Computed values

With GGA-PBEsol, we obtain for the (100) facet of monoclinic MgGaAs [C2, no. 5] (11.1 Å slab) a surface energy of 0.54 J/m2.
With HSE, we obtain for a Mn$_{\mathrm{Ta}}$ center (8-fold site) in rhombohedral Ta$_{3}$Ru$_{4}$Al [R$\bar{3}$m, no. 166] (1/12 substitution) (remark: doubtful) a spin polarisation near the Fermi level of 14.60 % and a net spin moment of the cell of 4.292 μB.